According to HSE06, trigonal K₂GaO₂F (P3̄m1) has a volume of 14 Å³/atom.

At the r²SCAN level, InAl3P3As (Pmm2) (at 4.5 GPa) shows a volume of 21 Å³/atom.

At the HSE06 level, cubic ordered Mg₀.₇₅Hg₀.₂₅Te (P4̄3m) (under 2 GPa) shows a volume of 32 Å³/atom.

At the LDA level, Cs4Zn2SnSi (Amm2) shows a volume of 37 Å³/atom.